Al at the Σ5 (210)[001] symmetric tilt grain boundary in bcc W (substituting for W, 1.11 solute atoms per nm²) was studied in DFT-r2SCAN, where its shortest Al-W distance equals 2.53 Å, its Bader charge of the Al solute equals 1.72 e and its expansion normal to the boundary, relative to the clean one equals -0.01 Å.